Calculated properties

1. Ag2AlBSe4 [I-4]: r2SCAN meta-GGA (remark: doubtful: the cell and its end members may not have kept one structure) mixing enthalpy with respect to I-42d AgAlSe₂ and I-42d AgBSe₂ 8.875 meV/atom